First-principles data

Task: estimate the transition-state theory on r2SCAN+rVV10 result for the reaction O-[C3H9Si]* + Ru(EtCp)(dmpd) → O-Ru(EtCp)* + [C3H9Si]dmpd (Ru(EtCp)(dmpd) = (2,4-dimethylpentadienyl)(ethylcyclopentadienyl)ruthenium) at a full inhibitor layer of (dimethylamino)trimethylsilane (bound by SiMe3(NMe2) + H* → SiC3H9* + C2H7N; 0.7 per nm²) on SiOCH, modeled as methylated amorphous SiO2 with 2.8 Si-CH3 and 1.4 OH per nm² (1.45 nm² slab cell, gas phase at 10 Pa) (remark: not checked against measurements; one patch of a glass that a learned potential made; the slab may have a lower form; with estimated vibrations).
Answer: lg(r_net / s⁻¹) per site, competing pathways excluded, T = 150 °C -32.0, lg(r_net / s⁻¹) per site, competing pathways excluded, T = 250 °C -26.2 and lg(r_net / s⁻¹) per site, competing pathways excluded, T = 350 °C -22.2

Task: estimate the transition-state theory on r2SCAN+rVV10 result for the reaction MoCl5 → MoCl4* + Cl* at a full inhibitor layer of diethyl disulfide (bound by Et2S2 → 2 C2H5S*; 2.7 per nm²), less one molecule per cell, on W(110) (clean surface) (1.48 nm² slab cell, gas phase at 10 Pa) (remark: not checked against measurements; from a constrained structure, not a true saddle; the inhibitors move aside, over an unknown barrier; the product can fall back, so it assumes a further step that takes 1 s; with estimated vibrations).
Answer: lg(r_net / s⁻¹) per site, competing pathways excluded, T = 250 °C -4.7, lg(r_net / s⁻¹) per site, competing pathways excluded, T = 400 °C -3.5 and lg(r_net / s⁻¹) per site, competing pathways excluded, T = 550 °C -2.7

Task: estimate the transition-state theory on optB88-vdW//r2SCAN+rVV10 result for the reaction MoCl5 → MoCl4* + Cl* at a full inhibitor layer of (dimethylamino)trimethylsilane (bound by SiMe3(NMe2) → SiC4H12N* + CH3*; 0.9 per nm²) on amorphous Al2O3 with no terminating surface groups (1.11 nm² slab cell, gas phase at 10 Pa) (remark: not checked against measurements; an unconfirmed saddle; one patch of a glass that a learned potential made; the product can fall back, so it assumes a further step that takes 1 s; with estimated vibrations).
Answer: lg(r_net / s⁻¹) per site, competing pathways excluded, T = 250 °C -0.8, lg(r_net / s⁻¹) per site, competing pathways excluded, T = 400 °C -3.4 and lg(r_net / s⁻¹) per site, competing pathways excluded, T = 550 °C -5.3

Q: What does transition-state theory on rev-vdW-DF2//r2SCAN+rVV10 give for the reaction C2H5* → C2H4 + H* at a full inhibitor layer of iodoethane (bound by EtI → C2H5* + I*; 2.7 per nm²) on Cu(111) (clean surface) (1.48 nm² periodic slab model) (remark: r2SCAN+rVV10 missed its lab check on layers' densities and losses)?
A: The lg(r_net / s⁻¹) per site, competing pathways excluded, T = 150 °C is 5.1, the lg(r_net / s⁻¹) per site, competing pathways excluded, T = 250 °C is 6.5, the lg(r_net / s⁻¹) per site, competing pathways excluded, T = 350 °C is 7.6 and the lg(r_net / s⁻¹) per site, competing pathways excluded, T = 450 °C is 8.3.

Task: estimate the transition-state theory on optB88-vdW//r2SCAN+rVV10 result for the reaction Ta(NtBu)(NMe2)3 → C10H26N4Ta* + H* (by C-H scission; Ta(NtBu)(NMe2)3 = (tert-butylimido)tris(dimethylamido)tantalum) on Ru(0001) (clean surface) (1.01 nm² slab cell, gas phase at 10 Pa) (remark: r2SCAN+rVV10 missed its lab check on sticking probabilities; crowded by its periodic images; with estimated vibrations).
Answer: lg(r_net / s⁻¹) per site, competing pathways excluded, T = 150 °C 4.1, lg(r_net / s⁻¹) per site, competing pathways excluded, T = 250 °C 4.1, lg(r_net / s⁻¹) per site, competing pathways excluded, T = 350 °C 4.0 and lg(r_net / s⁻¹) per site, competing pathways excluded, T = 450 °C 4.0

Q: What does transition-state theory on r2SCAN+rVV10 give for the reaction O-H* + HfCp(NMe2)3 → O-Hf(C5H5)(NMe2)2* + HNMe2 (HfCp(NMe2)3 = (cyclopentadienyl)tris(dimethylamido)hafnium) on amorphous TiO2 with 4.1 OH per nm² (1.46 nm² cell, gas at 10 Pa) (remark: this method missed its lab check on sticking probabilities; an upper limit; no saddle was found; one patch of a glass that a learned potential made; the adsorbed molecule has a nearly broken bond)?
A: The lg(r_net / s⁻¹) per site, competing pathways excluded, T = 150 °C is 4.1, the lg(r_net / s⁻¹) per site, competing pathways excluded, T = 250 °C is 4.1, the lg(r_net / s⁻¹) per site, competing pathways excluded, T = 350 °C is 4.0 and the lg(r_net / s⁻¹) per site, competing pathways excluded, T = 450 °C is 4.0.

Q: What does transition-state theory on optB88-vdW//r2SCAN+rVV10 give for the reaction [C4H9S]* + Mo(NMe2)4 → NMe2* + [C4H9S]Mo(NMe2)3 (Mo(NMe2)4 = tetrakis(dimethylamido)molybdenum) at a full inhibitor layer of butanethiol (bound by BuSH → C4H9S* + ½ H2; 5.6 per nm²) on bare TiN(100) (1.78 nm² cell, gas at 10 Pa) (remark: not checked against measurements; from a constrained structure, not a true saddle; its electronic state is in doubt; the final products' energy is unknown; the reference layer relaxed to a lower form; with estimated vibrations)?
A: The lg(r_net / s⁻¹) per site, competing pathways excluded, T = 150 °C is -86.8, the lg(r_net / s⁻¹) per site, competing pathways excluded, T = 250 °C is -71.5 and the lg(r_net / s⁻¹) per site, competing pathways excluded, T = 350 °C is -61.1.

Q: What does transition-state theory on ωB97M-V//r2SCAN+rVV10 give for the reaction [C2H3O2]* + MoO2Cl2 → Cl* + [C2H3O2]MoO2Cl* at a full inhibitor layer of acetic acid (bound by AcOH + OH* → C2H3O2* + H2O; 3.9 per nm²) on amorphous Ta2O5 with 4.7 OH/nm² (1.27 nm² slab cell, gas phase at 10 Pa) (remark: not checked against measurements; a lower path may exist; from a constrained structure, not a true saddle; in the adsorbed product the ligand only bridges to the surface; one patch of a glass that a learned potential made; the product can fall back, so it assumes a further step that takes 1 s; the reference layer relaxed to a lower form; the slab has a lower form; the top may be a constrained point on the way into the layer; with estimated vibrations)?
A: The lg(r_net / s⁻¹) per site, competing pathways excluded, T = 250 °C is -5.0, the lg(r_net / s⁻¹) per site, competing pathways excluded, T = 400 °C is -7.2 and the lg(r_net / s⁻¹) per site, competing pathways excluded, T = 550 °C is -8.6.

Q: What does transition-state theory on r2SCAN+rVV10 give for the reaction MoO2Cl2 → MoO2Cl* + Cl* at a full inhibitor layer of benzotriazole (bound by benzotriazole → C6H5N3*; 2.0 per nm²), less one molecule per cell, on Mo(110) (clean surface) (1.54 nm² slab cell, gas phase at 10 Pa) (remark: not checked against measurements; an upper limit; with estimated vibrations)?
A: The lg(r_net / s⁻¹) per site, competing pathways excluded, T = 250 °C is 4.2, the lg(r_net / s⁻¹) per site, competing pathways excluded, T = 400 °C is 4.2 and the lg(r_net / s⁻¹) per site, competing pathways excluded, T = 550 °C is 4.1.

Q: What does transition-state theory on r2SCAN+rVV10 give for the reaction RuO4 → RuO4* (in which the surface's Si-N bond parts) at a full inhibitor layer of methanesulfonic acid (bound by MeSO3H + NH2* → CH3SO3* + NH3; 3.4 per nm²) on a-Si3N4 with 4.3 NH2/nm² and 4.3 NH/nm² (1.16 nm² slab cell, gas phase at 10 Pa) (remark: not checked against measurements; a structure isn't fully relaxed; from a constrained structure, not a true saddle; its edge-sharing tetrahedra may be unusually reactive; its electronic state is in doubt; one patch of a glass that a learned potential made; other bonds change too; the final products' energy is unknown; the slab has a lower form; with estimated vibrations)?
A: The lg(r_net / s⁻¹) per site, competing pathways excluded, T = 150 °C is -59.0, the lg(r_net / s⁻¹) per site, competing pathways excluded, T = 250 °C is -47.5 and the lg(r_net / s⁻¹) per site, competing pathways excluded, T = 350 °C is -39.7.

Task: estimate the transition-state theory on rev-vdW-DF2//r2SCAN+rVV10 result for the reaction O-H* + MoCp2H2 → O-MoH2(C5H5)* + CpH (MoCp2H2 = bis(cyclopentadienyl)dihydridomolybdenum) on hydroxylated monoclinic ZrO2(-111), with 4.5 bridging OH per nm² (1.33 nm² cell, gas at 10 Pa) (remark: this method missed its lab check on sticking probabilities; includes a rearrangement of the surface).
Answer: lg(r_net / s⁻¹) per site, competing pathways excluded, T = 150 °C -8.7, lg(r_net / s⁻¹) per site, competing pathways excluded, T = 250 °C -7.2, lg(r_net / s⁻¹) per site, competing pathways excluded, T = 350 °C -6.1 and lg(r_net / s⁻¹) per site, competing pathways excluded, T = 450 °C -5.4

Task: estimate the transition-state theory on HSE06-D3(BJ)//r2SCAN+rVV10 result for the reaction C5H7O2* + H2O → Hacac + OH* at a full inhibitor layer of acetylacetone (enol) (bound by Hacac + OH* → C5H7O2* + H2O; 2.8 per nm²) on wurtzite-structure (B4) CoO(0001) with 5.7 bridging OH per nm², standing in for the native oxide of cobalt (1.40 nm² slab cell, gas phase at 10 Pa) (remark: r2SCAN+rVV10 missed its lab check on layers' densities and losses; a higher saddle may lie on the way; a lower path may exist; includes a rearrangement of the surface; the saddle may be that of another motion).
Answer: lg(r_net / s⁻¹) per site, competing pathways excluded, T = 150 °C -8.0, lg(r_net / s⁻¹) per site, competing pathways excluded, T = 250 °C -6.2, lg(r_net / s⁻¹) per site, competing pathways excluded, T = 350 °C -5.0 and lg(r_net / s⁻¹) per site, competing pathways excluded, T = 450 °C -4.2

Task: estimate the transition-state theory on HSE06-D3(BJ)//r2SCAN+rVV10 result for the reaction O-H* + HfI4 → O-HfI3* + HI at a full inhibitor layer of ethanol (bound by EtOH + OH* → C2H5O* + H2O; 5.9 per nm²), less one molecule per cell, on amorphous HfO2 with 6.7 OH/nm² (1.19 nm² slab cell, gas phase at 10 Pa) (remark: not checked against measurements; a lower path may exist; an unconfirmed saddle; one patch of a glass that a learned potential made; with estimated vibrations).
Answer: lg(r_net / s⁻¹) per site, competing pathways excluded, T = 150 °C -3.8, lg(r_net / s⁻¹) per site, competing pathways excluded, T = 250 °C -3.5 and lg(r_net / s⁻¹) per site, competing pathways excluded, T = 350 °C -3.2

Q: What does transition-state theory on r2SCAN+rVV10 give for the reaction HfCl4 → HfCl3* + Cl* at a full inhibitor layer of butanethiol (bound by BuSH → C4H9S* + H*; 4.4 per nm²) on NiSi(010) (bare, space group Pnma, shortest axis b) (1.13 nm² slab cell, gas phase at 10 Pa) (remark: not checked against measurements; from a constrained structure, not a true saddle; other bonds change too; the product can fall back, so it assumes a further step that takes 1 s; the slab has a lower form; with estimated vibrations)?
A: The lg(r_net / s⁻¹) per site, competing pathways excluded, T = 150 °C is -16.4, the lg(r_net / s⁻¹) per site, competing pathways excluded, T = 250 °C is -15.8 and the lg(r_net / s⁻¹) per site, competing pathways excluded, T = 350 °C is -15.4.